First-principles data

formula  space group  functional  remark  mixing energy relative to SrZrSe3 and PbZrSe3 in the Pnma structure [meV/atom]
SrPbZr2Se6  Pmn21, no. 31  sX-LDA  doubtful: it includes the strain energy of another functional's geometry  11.71
SrPb3Zr4Se12  Pm, no. 6  PBEsol  doubtful: the cell and its end members may not have kept one structure  11.29